Calculated properties

Within rev-vdW-DF2, the reaction Mo(N(CH3)2)2* → Mo(CH3NCH2)(N(CH3)2)* + H* on Mo(321) (remark: this method puts whole depositions too far uphill) is found to have an energy of reaction with all species adsorbed separately of -0.90 eV.

the reaction CH3CHCH* → CH3CCH* + H* on Ru(10-15) was studied in r2SCAN+rVV10//rev-vdW-DF2 (remark: not checked against measurements), where its energy of reaction with all species adsorbed separately equals -0.75 eV.

N2H4* + F* → NH2NH* + HF* on Ir(211) was studied in RPBE//rev-vdW-DF2 (remark: not checked against measurements), where its energy of reaction with all species adsorbed separately equals 0.34 eV.

The reaction La-O-H* + Hf(NMe2)4 → La-O-Hf(NMe2)3* + HNMe2 (next cycle's ligand exchange; following O-H* + LaCp3 → O-La(C5H5)2* + CpH and then O-La(C5H5)2* + H2O → O-La(C5H5)(OH)* + CpH and then O-La(C5H5)(OH)* + H2O → O-La(OH)2* + CpH; the grafted La is bonded to two O and two OH of the surface) on α-cristobalite SiO2(101) with 4.9 single silanols per nm² (1.63 nm² cell) was studied in rev-vdW-DF2//r2SCAN+rVV10 (remark: not checked against measurements), where its net reaction energy including product desorption, from separated reactants to separated products equals -1.60 eV, its energy of the adsorbed products relative to the separated reactants, before desorption equals -2.73 eV and its desorption energy E_des (gaseous product) equals 1.12 eV.